Computed values

We ran PET-MAD-S 1.6+D3(BJ) (machine-learned potential) on FrRb2TaTe4 (space group I-42m) and found that its mean atomic volume is 44.2 Å³/atom.

When Ti substituting for Lu in La2LuScO6 (space group P-6m2) (1 in 4) is calculated with DFT-PBEsol, the total magnetic moment per cell is 1 μ_B and the maximum local spin moment is 0.133 μ_B.

When a neutral La vacancy in La2Cu2Ga (space group C2/m) (35-atom cell, chemical potentials of the pure elements) is calculated with WC (remark: doubtful: it includes the strain energy of another functional's geometry), the defect formation energy is 2.08 eV.

When a neutral Si vacancy (8-fold site) in Hf5Si4 (space group P-31m) (54-atom host supercell) is calculated with WC, the electronic density of states near the Fermi level (within about 0.4 eV) is 0.475 states/eV per atom.